DFT results

At the r2SCAN ΔSCF on r2SCAN+rVV10 geometries level, a surface Zr atom (bonded to 6 O, and to Cl of the adsorbate; 1.6 Å below the adsorbate-free surface's top heavy atom) beside the adsorbed product of the step O-H* + O-HfCl3* → (O)2HfCl2* + HCl (earlier: HfCl4 binds at O-H and loses Cl as HCl) on hydroxylated (-111) face of monoclinic-phase ZrO2 bearing 4.5 bridging OH groups per square nanometer (at a coverage of 0.75/nm²) (remark: its lab check passed, but had no case like this; its calibration, in a metal, may not carry over; the product may have lower forms; less sure for a transition metal in a compound) shows a Zr 3d5/2 BE (vs. E_vac of the adsorbate-free surface, one-point calibration to experiment) of 185.83 eV.